Within r²SCAN+D3(BJ), ZrGe3S2Se6 (Pm) is found to have a mean distance from the Zr site to its 6 nearest neighbours of 2.654 Å. Within r²SCAN+rVV10, ZrSSe (C2/m) is found to have a mean distance from the Zr site to its 6 nearest neighbours of 2.629 Å. Zr3GeO8 (C2/m) was studied in r²SCAN, where its mean distance from the Zr site to its 6 nearest neighbours equals 2.100 Å. Within r²SCAN, ZrO2 (C2/m) is found to have a mean distance from the Zr site to its 6 nearest neighbours of 2.106 Å. Within HSE, ZrGeO4 (C2/m) is found to have a mean distance from the Zr site to its 6 nearest neighbours of 2.101 Å. ZrPt2S3Se3 (Cm) was studied in r²SCAN+D3(BJ), where its mean distance from the Zr site to its 6 nearest neighbours equals 2.636 Å. HfZr4S10 (C2/m) was studied in r²SCAN+rVV10, where its mean distance from the Zr site to its 6 nearest neighbours equals 2.565 Å. Sn2ZrF8 (C2/m) was studied in rVV10, where its mean distance from the Zr site to its 6 nearest neighbours equals 2.038 Å. Zr2SSe3 (Pm) was studied in r²SCAN+D3(BJ), where its mean distance from the Zr site to its 6 nearest neighbours equals 2.658 Å.